amorphous SiO2 with 4.1 OH per nm², reaction O-H* + Ru(EtCp)2 → O-Ru(EtCp)* + EtCpH (Ru(EtCp)2 = bis(ethylcyclopentadienyl)ruthenium) at a full inhibitor layer of trimethoxy(propyl)silane (bound by Si(nPr)(OMe)3 + H* → SiC5H13O2* + CH4O; 2.8 per nm²), less one molecule per cell,, 1.45 nm² cell | r2SCAN+rVV10 (remark: one patch of a glass that a learned potential made; the slab has a lower form) | atoms-in-molecules (AIM) charge of the reacting O atom at the transition state: -1.45 e | atoms-in-molecules (AIM) charge of the reacting H atom at the transition state: 0.43 e | atoms-in-molecules (AIM) charge of the reacting Ru atom at the transition state: 0.81 e | atoms-in-molecules (AIM) charge of the reacting C atom at the transition state: -0.19 e